With DFT-r2SCAN, we obtain for MnPd2In in Fm-3m (at 2.5 GPa) a mean atomic volume of 15.9 A^3/atom.
With DFT-PBEsol, we obtain for ordered In0.25Ga0.75Sb in Pm an enthalpy of formation of -0.09 eV/atom.
With DFT-r2SCAN, we obtain for NiMoO3 in R-3 (-2% biaxial strain in the (0001) plane) a lowest zone-centre optic mode frequency (negative when imaginary) of -168.6 cm^-1.
Calculations on Y3Sc2In2N7 in I4/mmm with DFT-r2SCAN yield an electron effective mass of 0.27 mₑ.
With DFT-PBEsol, we obtain for W2IrPt in P4/mmm an elastic-constant Debye temperature TD of 413.4 K.
With BEEF-vdW, we obtain for S in C2/m a lowest zone-centre optic mode frequency (negative when imaginary) of -75.39 cm^-1.
With r²SCAN+rVV10, we obtain for B2AsSb in R3m (at the lattice parameters of B2PSb) a calculated VBM–CBM gap of 0.64 eV.
Calculations on CsInTe2 in I-4m2 with DFT-PBEsol yield an elastic-constant Debye temperature TD of 148.2 K.
With DFT-PBEsol, we obtain for TaTiCo4Al4 in Cmmm a magnetic moment per atom of 0.53 μB/atom.
Calculations on SrCdS2O8 in R-3 with SevenNet-0 (machine-learned potential) yield an enthalpy of formation of -1.81 eV/atom.
Calculations on ordered Hf0.5Ti0.5S2 in P-3m1 ((0001) in-plane biaxial strain of +1.2%) with rev-vdW-DF2 yield a strain energy of 2.927 meV per atom and a mean biaxial stress (tension positive) of 1.911 GPa.
With rev-vdW-DF2+SOC, we obtain for NbAl2Mn3 in P4/mmm (remark: doubtful: the result may owe much to the strain of another method's geometry) a magnetic moment per atom of 0.89 μB/atom.
Calculations on Li2YSbTe2Se2 in P2/m with rMGGAC (remark: doubtful) yield an electron effective mass of 0.37 mₑ.
With HSE03, we obtain for AgYTe2 in R3m a mean atomic volume of 37.5 A^3/atom.
Calculations on SrPd2Sb in R-3m with PET-OMAD-S (machine-learned potential) yield a bulk modulus B of 61 GPa.
With DFT-r2SCAN, we obtain for KAcTe2 in P63/mmc a static k value of 11.1.